Q: What does r²SCAN+rVV10 give for the reaction GeCl2(g) + H* → GeHCl2* (insertion in a surface bond) at a surface Ge atom next to Ge on H-covered Si(001)-2×1 (2.36 nm² cell)?
A: The length of the new Ge-Ge bond in the product is 2.41 Å and the length of the new Ge-H bond in the product is 1.53 Å.